DFT results

[r2SCAN+rVV10] Be2CoTe3 (space group Imm2, #44): bulk modulus B = 57 GPa